{"formula": "CH2CH on (010)-oriented ScSi with a mixed Sc/Si terminating layer (crystal axes chosen so that c < a < b)", "xc": "rev-vdW-DF2", "shortest interfacial C–Sc bond, adsorbate C to surface Sc [Å]": 2.32, "max. C-H bond length (adsorbate) [Å]": 1.11, "adsorbate C–C bond length [Å]": 1.36}
{"formula": "cyclo[CH2CH2CH2CH2CH2]* on Al/Sc-terminated Al3Sc(111)", "xc": "rev-vdW-DF2", "shortest interfacial C–Sc bond, adsorbate C to surface Sc [Å]": 2.81, "longest C-C bond length in the adsorbate [Å]": 1.55}